DFT results

Compound & Case & Functional & Remark & Initial-state contribution to the In 1s binding energy shift from the average over In atoms in the defect-free film [eV] & Initial-state In 1s core-level shift (CLS) from the same atom's binding energy in the pristine structure [eV] \\
\hline
non-crystalline InGaZnO4 formed by cooling at 3 kelvin per picosecond & In atom (bonded to 6 O; 3.57 Å from the defect) at an O vacancy (charge 0; the missing O was bonded to 2 In and 1 Ga; nearest metals Ga at 1.6 Å, In at 1.8 Å, In at 2.4 Å, Ga at 3.3 Å and Zn at 3.4 Å) & r2SCAN & not checked against measurements; a learned potential made the glass; with the core hole its sign may differ & -0.10 & 0.02 \\